Computed values

compound  space group  case  theory  result
aluminum nitride AlN  -  Y–N defect pair (Y_Al–N_i)  HSE06  net spin moment (charge +3) 0 μB; net spin moment (charge +2) 1 μB; net spin moment (charge +1) 2 μB; net spin moment (charge 0) 1 μB; net spin moment (charge -1) 0 μB; net spin moment (charge -3) 0 μB
HfSiO4  I41/amd  N on O's site next to N on O's site  HSE06  net spin moment (charge +2) 0 μB; net spin moment (charge +1) 1 μB; net spin moment (charge 0) 0 μB; net spin moment (charge -2) 0 μB